DFT results

DFT-PBEsol gives S substituting for F (site 3 of 4) in SrY2F8 (C2) (1 in 24) a net spin moment of the cell of 1 μB and a largest spin moment on one atom of 0.624 μB.